Computed values

Calculations on Na2NiGaO4 (space group P2/m) with r²SCAN+U yield a volume of 10 Å³ per atom.